Computed values

We ran PBE0-D3(BJ)/SMD//B3LYP-D4 on the aqueous cleavage of the Hf-O bond of Hf(OSiH3)2(OH)-OSiH3 (a cluster model of a silicate of Hf) by H2O2 (keeping its O-O bond) (3 further explicit waters, etchant at 1 mol/L, a path on which the metal first binds the new group) (remark: this method missed its lab check; includes the metal's uptake of water; the metal may hold too few waters; forms with a further bridge, which can be much lower, were left out) and found that its ΔG$_{RC}$ relative to isolated reactants (T = 25 °C) is -33.0 kJ/mol, its ΔG‡(TS1) vs. separated reactants (Hf–O formation + H transfer, 25 °C) is 18.1 kJ/mol, its G(first intermediate) − G(separated reactants) at 25 °C (intermediate with the bond intact and a new non-water group on the metal) is -31.1 kJ/mol, its Gibbs free energy of TS2 (2 H transfers) relative to the separated reactants at 25 °C is -5.1 kJ/mol, its free energy of intermediate 2, with the bond unbroken and a new non-aqua ligand on the metal centre, relative to the isolated reactants at 25 °C is -4.5 kJ/mol and its free energy of the third transition state (Hf-O bond breaking) with respect to the isolated reactants at 25 °C is 15.1 kJ/mol. When Si–Si bond breaking by HF attack on SiH(SiH$_{3}$)$_{2}$-SiH$_{3}$ in water (cluster model for Si) (associative pathway, 4 additional explicit waters, etchant concentration 1 mol/L) is calculated with r²SCAN-D4/SMD//B3LYP-D4 (remark: this method missed its lab check), the ΔG$_{RC}$ relative to isolated reactants (T = 25 °C) is 30.3 kJ/mol, the G$_{rel}$ of the 1st TS (Si–F formation with 2-fold H transfer, 25 °C, separated reactants as reference) is 84.7 kJ/mol, the G(adduct intermediate) − G(separated reactants) at 25 °C is 81.5 kJ/mol, the free-energy change at 25 °C on going from the separated reactants to the second transition state (in which Si–Si breaks and H is transferred) is 120.1 kJ/mol and the Gibbs free energy of the product complex relative to the separated reactants at 25 °C is -21.3 kJ/mol. When Si(SiH$_{3}$)$_{2}$F-H + H2O (aqueous Si–H cleavage, H$_{3}$PO$_{4}$-assisted, Si cluster model) (associative pathway, 3 additional explicit waters, etchant concentration 1 mol/L) is calculated with ωB97M-V/C-PCM//B3LYP-D4 (remark: this method missed its lab check), the ΔG$_{RC}$ relative to isolated reactants (T = 25 °C) is 14.3 kJ/mol, the Gibbs free energy of the first transition state (Si-O bond formation) relative to the separated reactants at 25 °C is 91.0 kJ/mol, the Gibbs free energy of the first intermediate (adduct) relative to the separated reactants at 25 °C is 65.8 kJ/mol, the relative Gibbs energy of the adduct INT2 (25 °C, separated reactants as zero) is 73.9 kJ/mol, the G(TS3) − G(separated reactants), Si–H breaks, H transfers, 25 °C is 90.6 kJ/mol and the Gibbs free energy of the product complex relative to the separated reactants at 25 °C is -46.3 kJ/mol. When aqueous-phase Sn–O bond cleavage of Sn(OH)$_{3}$–OIn(OH)$_{2}$(H$_{2}$O) by the HF$_{2}$⁻ anion (IGZO/ITO-type cluster model of an oxide of In, Ga, Zn or Sn) (plus 3 explicit H2O, etchant conc. 1 M, route beginning with attachment of the incoming group to the metal) is calculated with ωB97M-V/C-PCM//B3LYP-D4 (remark: this method missed its lab check; includes the metal's uptake of water; the metal may hold too few waters; forms with a further bridge, which can be much lower, were left out), the ΔG$_{RC}$ relative to isolated reactants (T = 25 °C) is -103.5 kJ/mol, the Gibbs free energy of the first transition state (Sn-F bond formation) relative to the separated reactants at 25 °C is -76.0 kJ/mol, the G(first intermediate) − G(separated reactants) at 25 °C (intermediate with the bond intact and a new non-water group on the metal) is -146.5 kJ/mol, the G(TS2) − ΣG(isolated reactants) for the Sn–F bond-forming step at 25 °C is -103.7 kJ/mol and the free energy of intermediate 2, with the bond unbroken and a new non-aqua ligand on the metal centre, relative to the isolated reactants at 25 °C is -171.7 kJ/mol. We ran ωB97M-V/C-PCM//B3LYP-D4 on the aqueous cleavage of the Si-O bond of Si-OH at a corner of the cube Si8O12, whose other corners bear H (a cluster model of SiO2) by F⁻ (3 further explicit waters, etchant at 1 mol/L, associative path) (remark: this method missed its lab check) and found that its ΔG$_{RC}$ relative to isolated reactants (T = 25 °C) is 17.4 kJ/mol, its Gibbs free energy of the first transition state (Si-F bond formation) relative to the separated reactants at 25 °C is 45.6 kJ/mol, its G(adduct intermediate) − G(separated reactants) at 25 °C is 17.1 kJ/mol, its ΔG of TS2 vs. separated reactants (Si–O cleavage, 25 °C) is 109.1 kJ/mol and its Gibbs free energy of the product complex relative to the separated reactants at 25 °C is 98.7 kJ/mol. When the B-O bond-breaking reaction in wet etching of borosilicate glass (modeled as a B(OH)$_{2}$-OSi(OH)$_{3}$ cluster) by aqueous HF$_{2}$⁻ (etchant 1 mol dm⁻³, 1 additional explicit solvent water, associative mechanism) is calculated with ωB97M-V/SMD//B3LYP-D4 (remark: this method missed its lab check; with so few waters the separated reactants lie too high, so the etchant seems too reactive), the ΔG$_{RC}$ relative to isolated reactants (T = 25 °C) is 1.9 kJ/mol, the ΔG‡(TS1) vs. separated reactants (B–F formation + H transfer, 25 °C) is 32.0 kJ/mol, the G(adduct intermediate) − G(separated reactants) at 25 °C is -1.5 kJ/mol, the ΔG(TS2, B–O cleavage + H transfer) vs. separated reactants at 25 °C is 45.0 kJ/mol and the Gibbs free energy of the product complex relative to the separated reactants at 25 °C is -21.8 kJ/mol. We ran ωB97M-V/SMD//B3LYP-D4 on the aqueous cleavage of the Si-Si bond of Si(OH)-Si at a corner of a ten-atom cage cut from silicon and capped with H, as on a (111) face (a cluster model of silicon) by acid hydrolysis with H3O⁺ (explicit solvation by 3 extra waters, 1 molar etchant, direct channel, not via an adduct) (remark: this method missed its lab check; probably too high, as the hydronium must stay beside the bond) and found that its ΔG$_{RC}$ relative to isolated reactants (T = 25 °C) is 29.1 kJ/mol, its free-energy barrier from the separated reactants for Si–O bond formation and Si–Si bond cleavage with 3 hydrogen transfers at 25 °C is 154.4 kJ/mol and its Gibbs free energy of the product complex relative to the separated reactants at 25 °C is -29.9 kJ/mol. When the aqueous cleavage of the Si-O bond of SiF-O at a bridgehead of the cage Si(OSiH2O)3SiH (a cluster model of SiO2) by F⁻ (3 further explicit waters, etchant at 1 mol/L, associative path) is calculated with ωB97M-V/C-PCM//B3LYP-D4 (remark: this method missed its lab check), the ΔG$_{RC}$ relative to isolated reactants (T = 25 °C) is 44.7 kJ/mol, the Gibbs free energy of the first transition state (Si-F bond formation) relative to the separated reactants at 25 °C is 45.3 kJ/mol, the G(adduct intermediate) − G(separated reactants) at 25 °C is 5.2 kJ/mol, the ΔG of TS2 vs. separated reactants (Si–O cleavage, 25 °C) is 48.2 kJ/mol and the Gibbs free energy of the product complex relative to the separated reactants at 25 °C is -6.6 kJ/mol. When the aqueous oxidation of the Si-Si bond of SiH2(SiH3)-SiH3 (a cluster model of silicon) by H2O2 (1 further explicit water, etchant at 1 mol/L, multistep oxidation) is calculated with PBE0-D3(BJ)/SMD//B3LYP-D4 (remark: this method missed its lab check), the ΔG$_{RC}$ relative to isolated reactants (T = 25 °C) is 25.7 kJ/mol, the Gibbs free energy of the first transition state (Si-O bond formation) relative to the separated reactants at 25 °C is 139.0 kJ/mol, the ΔG(INT) vs. separated reactants (bond intact, 25 °C) is 133.5 kJ/mol, the free energy of the second transition state (formation of the Si-O bond with cleavage of the Si-Si and O-O bonds) with respect to the isolated reactants at 25 °C is 134.4 kJ/mol and the Gibbs free energy of the product complex relative to the separated reactants at 25 °C is -441.1 kJ/mol. We ran ωB97M-V/C-PCM//B3LYP-D4 on the aqueous cleavage of the Si-O bond of Si(OSiH3)2(O⁻)-OSiH3 (a cluster model of SiO2 in an alkali) by water (helped by H3PO4) (associative pathway, 3 additional explicit waters, etchant concentration 1 mol/L) (remark: this method missed its lab check) and found that its ΔG$_{RC}$ relative to isolated reactants (T = 25 °C) is -62.7 kJ/mol, its Gibbs free energy of the first intermediate (adduct) relative to the separated reactants at 25 °C is -14.1 kJ/mol, its relative free energy of the second transition structure (H transfer) at 25 °C, with the sum of the isolated reactants set to zero is -11.9 kJ/mol, its relative Gibbs energy of the adduct INT2 (25 °C, separated reactants as zero) is -22.2 kJ/mol, its ΔG(INT3, adduct) vs. separated reactants at 25 °C is -15.7 kJ/mol and its G(TS4) − G(separated reactants) for Si-O cleavage at 25 °C is -9.6 kJ/mol. When the Ti-N bond-breaking reaction in wet etching of an oxidized titanium nitride surface (modeled as the cluster Ti(OH)$_{3}$-NHTi(OH)$_{3}$) by aqueous NH$_{3}$ (plus 3 explicit H2O, etchant conc. 1 M, route beginning with attachment of the incoming group to the metal) is calculated with r²SCAN-D4/SMD//B3LYP-D4 (remark: this method missed its lab check; includes the metal's uptake of water; the metal may hold too few waters; forms with a further bridge, which can be much lower, were left out), the ΔG$_{RC}$ relative to isolated reactants (T = 25 °C) is -40.9 kJ/mol, the Gibbs free energy of the first transition state (Ti-N bond formation) relative to the separated reactants at 25 °C is -10.9 kJ/mol, the relative Gibbs energy ΔG of the intermediate (bond uncleaved, incoming non-water group bound to the metal, 25 °C, separated reactants as zero) is -31.4 kJ/mol and the Gibbs free energy of the product complex relative to the separated reactants at 25 °C is -86.1 kJ/mol. When the cleavage of the Si–Ge bond by aqueous HF$_{2}$⁻ in the SiH$_{2}$(GeH$_{3}$)-GeH$_{3}$ cluster model of SiGe (associative pathway, 6 additional explicit waters, etchant concentration 1 mol/L) is calculated with ωB97M-V/C-PCM//B3LYP-D4 (remark: this method missed its lab check), the ΔG$_{RC}$ relative to isolated reactants (T = 25 °C) is 42.2 kJ/mol, the Gibbs free energy of the first transition state (Si-F bond formation) relative to the separated reactants at 25 °C is 69.3 kJ/mol, the Gibbs free energy of the first intermediate (adduct) relative to the separated reactants at 25 °C is 57.3 kJ/mol, the relative Gibbs energy ΔG of INT2 (bond cleaved, incoming group bound to the central atom, 25 °C, separated reactants as zero) is 75.1 kJ/mol, the G(Int3) − G(separated reactants) at 25 °C (Int3: bond cleaved, new group on the centre) is 82.3 kJ/mol and the Gibbs free energy of the product complex relative to the separated reactants at 25 °C is -41.4 kJ/mol. We ran LC-ωPBE-D3(BJ)/SMD//B3LYP-D4 on the cleavage of the Ge–Si bond by aqueous OH⁻ in the GeH$_{2}$F-SiH$_{3}$ cluster model of SiGe (associative pathway, 3 additional explicit waters, etchant concentration 1 mol/L) (remark: this method missed its lab check) and found that its ΔG$_{RC}$ relative to isolated reactants (T = 25 °C) is 33.9 kJ/mol, its Gibbs free energy of the first intermediate (adduct) relative to the separated reactants at 25 °C is -4.6 kJ/mol, its relative Gibbs energy ΔG of INT2 (bond cleaved, incoming group bound to the central atom, 25 °C, separated reactants as zero) is 91.0 kJ/mol, its G(Int3) − G(separated reactants) at 25 °C (Int3: bond cleaved, new group on the centre) is 96.1 kJ/mol, its ΔG‡ of TS4 (H transfer) measured from the separated reactants at 25 °C is 96.8 kJ/mol and its Gibbs free energy of the product complex relative to the separated reactants at 25 °C is -18.8 kJ/mol. We ran ωB97M-V/C-PCM//B3LYP-D4 on aqueous HCl-assisted H$_{2}$O$_{2}$ oxidation of the Si-H bond of SiH$_{2}$(GeH$_{3}$)-H, a cluster model for SiGe (+3 explicit H2O, [preassociated etchant] = 1 M, one-step oxidation) (remark: this method missed its lab check) and found that its ΔG$_{RC}$ relative to isolated reactants (T = 25 °C) is 38.2 kJ/mol and its Gibbs free energy of the product complex relative to the separated reactants at 25 °C is -401.3 kJ/mol. When the aqueous cleavage of the Ge-Ge bond of Ge(GeH3)(OH)2-GeH3 (a cluster model of germanium) by HF with HCl (3 further explicit waters, etchant at 1 mol/L, its parts already together, associative path) is calculated with r²SCAN-D4/SMD//B3LYP-D4 (remark: this method missed its lab check), the ΔG$_{RC}$ relative to isolated reactants (T = 25 °C) is 1.3 kJ/mol. We ran LC-ωPBE-D3(BJ)/SMD//B3LYP-D4 on the aqueous oxidation of the Si-Si bond of SiH3-SiH3 (a cluster model of silicon) by H2O2 with HCl (+3 explicit H2O, [preassociated etchant] = 1 M, stepwise oxidation) (remark: this method missed its lab check) and found that its ΔG$_{RC}$ relative to isolated reactants (T = 25 °C) is 32.7 kJ/mol, its G(adduct intermediate) − G(separated reactants) at 25 °C is 138.5 kJ/mol and its Gibbs free energy of the product complex relative to the separated reactants at 25 °C is -469.4 kJ/mol.